We ran r2SCAN meta-GGA on the (001) surface of TmZnSn2 in P4/nmm (ending in 2 Sn over Tm and, on the other side, ending in Tm over Sn) and found that its γ_avg is 1.00 J/m² and its average isotropic surface stress (positive = tensile) is -0.1 N/m.
We ran r2SCAN on a learned potential's paths on O vacancy migration in AlScO3 perovskite (ion charge: -2, path: the easiest that leads in all three directions) and found that its migration barrier E_m for 3D percolation is 0.91 eV.
When Si vacancy in CaZrSi2O7 in C2 is calculated with HSE06 hybrid DFT (remark: further charges may be stable), the (+2/+3) thermodynamic transition level above the valence band edge is 1.13 eV, the (+2/+3) thermodynamic transition level below the conduction band edge is 5.46 eV, the (0/+2) thermodynamic transition level above the valence band edge is 2.16 eV, the (0/+2) thermodynamic transition level below the conduction band edge is 4.44 eV, the (−2/0) thermodynamic transition level above the valence band edge is 2.71 eV and the (−2/0) thermodynamic transition level below the conduction band edge is 3.89 eV.
We ran r2SCAN with HSE06 band edges on a native O interstitial (O(i)) in rhombohedral ScY3O6 in R-3 (in the growth limit that most favours this defect) and found that its defect formation energy of the +2 charge state for E_F at the valence band edge is 1.09 eV, its defect formation energy of the +1 charge state for E_F at the valence band edge is 1.09 eV, its defect formation energy of the 0 charge state for E_F at the valence band edge is 1.98 eV, its defect formation energy of the -1 charge state for E_F at the valence band edge is 4.84 eV and its defect formation energy of the -2 charge state for E_F at the valence band edge is 6.85 eV.
When a disordered solid solution of InGaSe (In fraction 0.375) in P63/mmc is calculated with r2SCAN+rVV10, the average In–In nearest-neighbor distance is 2.74 Å, the mean nearest-neighbour In–Ga distance is 2.60 Å, the mean nearest-neighbour In–Se distance is 2.63 Å, the average Ga–Ga nearest-neighbor distance is 2.46 Å and the mean nearest-neighbour Ga–Se distance is 2.47 Å.
When a missing Hg atom (VHg) in orthorhombic ordered Hg0.75Cd0.25S in Pmn21 (crystallographic site 2a located at 0, 0.17, 0) is calculated with r2SCAN+rVV10 with HSE06 band edges (remark: further charges may be stable), the (+2/+4) thermodynamic transition level above the valence band edge is 0.06 eV, the (+2/+4) thermodynamic transition level below the conduction band edge is 0.83 eV, the (0/+2) thermodynamic transition level above the valence band edge is 0.48 eV, the (0/+2) thermodynamic transition level below the conduction band edge is 0.41 eV, the (−2/0) thermodynamic transition level above the valence band edge is 0.61 eV and the (−2/0) thermodynamic transition level below the conduction band edge is 0.28 eV.
In experiments on SnO2 (P42/mnm), the electron affinity is 4.45 eV. We ran r2SCAN meta-GGA on the (023) surface of α-PbO2-type SnO2 in Pbcn (ending in SnO2 over SnO2, from the bulk band edges) and found that its electron affinity is 5.5 eV.
When F replacing O (FO) in hexagonal Bi3TeO9B in P63 (Wyckoff 6c, x = 0.21, y = 0.75, z = 0.34) is calculated with HSE06 hybrid DFT, the (−1/+1) thermodynamic transition level above the valence band edge is 2.59 eV and the (−1/+1) thermodynamic transition level below the conduction band edge is 1.44 eV.
When B on Ga's site next to a vacancy of As in zinc-blende GaAs in F-43m is calculated with HSE06 hybrid DFT (remark: B_Ga–v_As can rearrange into a lower defect), the net spin magnetic moment m_s at defect charge +3 is 0 Bohr magnetons and the net spin magnetic moment m_s at defect charge +1 is 0 Bohr magnetons.
When Mg on Ga's site in GaAlO3 in Pna21 (site 4a at 0.18 0.84 0.19) is calculated with r2SCAN with HSE06 band edges (remark: further charges may be stable), the spectral width of the emission at T = 300 K (e⁻ capture, initial q = 0) is 0.77 eV.
When the (11-20) surface of Bi6WO12 in R-3 (ending in Bi over O and BiO, from the bulk band edges) is calculated with HSE06 hybrid DFT, the electron affinity is 1.8 eV.
We ran r2SCAN meta-GGA on the tetragonal Au2TbSi2(0 0 1) surface in I4/mmm (top layer a half-occupied layer of Au, then Si) and found that its directionally averaged tensile surface stress is 0.6 N/m.
We ran r2SCAN meta-GGA on the tetragonal Ni2WC8N8(2 1 1) surface in I4/mcm (top layer C, then N, C and C) and found that its surface energy σ is 0.6 J/m².
We ran r2SCAN+rVV10 on the (001) surface of BiAs3S6 in P21/m (ending in S over As and S, from the bulk band edges) and found that its electron affinity is 4.4 eV.
When the H interstitial (H(i)) in orthorhombic Ca2BiO6As in Cmc21 (in the growth limit that most favours this defect) is calculated with r2SCAN with HSE06 band edges, the formation energy ΔE_f with the Fermi level at the center of the bandgap is 1.13 eV.
We ran r2SCAN with HSE06 band edges on a missing Ge atom (VGe) in monoclinic HgCu2GeSe2S2 in C2 and found that its (0/+2) thermodynamic transition level above the valence band edge is 0.27 eV and its (0/+2) thermodynamic transition level below the conduction band edge is 0.49 eV.
We ran r2SCAN meta-GGA on the (110) surface of Sr2PdO3 in Immm (ending in half a plane of O over Sr2PdO2) and found that its energy of occupied surface states above the valence band maximum is 0.16 eV, its empty surface state depth below E_C is 0.28 eV and its directionally averaged tensile surface stress is 0.2 N/m.
When a missing Ge atom (VGe) in orthorhombic MgSrGe in Pnma is calculated with r2SCAN with HSE06 band edges, the (+1/+2) thermodynamic transition level above the valence band edge is 0.10 eV, the (+1/+2) thermodynamic transition level below the conduction band edge is 0.29 eV, the (0/+1) thermodynamic transition level above the valence band edge is 0.34 eV and the (0/+1) thermodynamic transition level below the conduction band edge is 0.06 eV.
When a native Bi interstitial (Bi(i)) in anti-Ruddlesden–Popper Bi2Ca4O (in the growth limit that most favours this defect) is calculated with r2SCAN+rVV10 with HSE06 band edges, the formation energy ΔE_f with the Fermi level at the center of the bandgap is 2.75 eV.
When the (100) surface of Bi3SeS3 in P21/m (ending in Bi over 2 S) is calculated with r2SCAN+rVV10, the directionally averaged tensile surface stress is -0.5 N/m.
We ran r2SCAN meta-GGA on the N–Ga complex (NO–GaGe) in argutite (GeO2) and found that its lowest energy found relative to the nearest-neighbour configuration for defects 3.35 Å apart in charge state -2 is -0.55 eV, its lowest energy found relative to the nearest-neighbour configuration for defects 3.45 Å apart in charge state -2 is -0.48 eV, its lowest energy found relative to the nearest-neighbour configuration for defects 3.93 Å apart in charge state -2 is -0.58 eV, its lowest energy found relative to the nearest-neighbour configuration for defects 4.33 Å apart in charge state -2 is -0.45 eV and its lowest energy found relative to the nearest-neighbour configuration for defects 4.41 Å apart in charge state -2 is -0.56 eV.
When F on O's site next to a vacancy of Hf in HfZrO4 in Pc (an ordered alloy) is calculated with PBE0 (remark: the host may rearrange around F_O–v_Hf(0); F_O–v_Hf can rearrange into a lower defect; the host may rearrange around v_Hf(-1); v_Hf can rearrange into a lower defect), the E_b (F(O)• + V(Hf)′ ⇌ (F(O)-V(Hf))×, positive means attraction) is 0.94 eV.
When the H interstitial (H(i)) in tetragonal In2CuPS2 in I-4m2 is calculated with r2SCAN with HSE06 band edges, the (0/+1) thermodynamic transition level above the valence band edge is 0.97 eV and the (0/+1) thermodynamic transition level below the conduction band edge is 0.01 eV.
We ran r2SCAN+rVV10 with HSE06 band edges on C replacing P (CP) in monoclinic AlSr2GeP in P21/m and found that its ZPL position for electron capture by a center of charge 0 is 0.40 eV, its lattice reorganization energy λ (e⁻ capture, initial q = 0) is 0.25 eV, its mean phonon energy of the q → q − 1 electron-capture transition with q = 0 is 24 meV, its Huang–Rhys factor S (lower bound, electron capture, q = 0) is 10.6 and its classical barrier height E_b for radiationless electron capture at defect charge 0 is 0.02 eV.